Calculated properties

r2SCAN gives a Ga atom (neighbours O at 1.82, 1.84 and 1.87 Å; nearest metal Zn at 2.89 Å; 1.75 Å from the defect) with the most spin in its sphere at an O vacancy holding one H (charge 0; as H on metal; the missing O was bonded to 1 Ga and 2 Zn; nearest metals Ga at 1.7 Å, Zn at 1.8 Å, Zn at 1.8 Å, In at 3.1 Å and Zn at 3.5 Å) in a-InGaZnO4 at a low density of 5.24 g/cm³ (remark: a learned potential made the glass; it may ionize in a larger cell; this form is never the stable one in HSE06) a l = 0 component of the spin population in the atom's PAW augmentation sphere of 0.059 electrons, a p-projected spin density integrated over the atomic PAW sphere of 0.078 electrons and a d contribution to the atomic spin moment inside the PAW sphere of 0.010 electrons.